formula; space group; case; theory; remark; result
pristine α-Al2O3(0001); -; "surface Al atom (bonded to 3 O, and to I of the adsorbate; 0.4 Å above the adsorbate-free surface's top heavy atom; one of 3 alike) beside intact adsorbed HfI4, areal coverage of 0.73 per square nanometer"; HSE06 ΔSCF on r²SCAN+rVV10 geometries; "its lab check passed, but had no case like this; its calibration, in a metal, may not carry over; at best metastable, as a reacted form is lower"; Al 2p3/2 core-electron binding energy (CEBE) from the adsorbate-free substrate's vacuum level on a scale anchored to one measured line 78.82 eV
rutile SnO2; P42/mnm; Ga on Sn's site, charge 0, spin 1/2, about C2v symmetry, nucleus: Sn with 6 O at 2.02 to 2.19 Å, 2.19 Å from the atom with the most spin, mean of 2 alike; HSE06 hybrid DFT; -; "site spin magnetisation (Voronoi-cell integration) -0.006 electrons; integrated s spin density inside the atomic PAW sphere -0.003 electrons; p-orbital spin population in the atom's PAW sphere -0.006 electrons; atomic d spin population ρ_d (PAW sphere) -0.003 electrons; f component of the site's PAW-sphere spin magnetisation 0.001 electrons"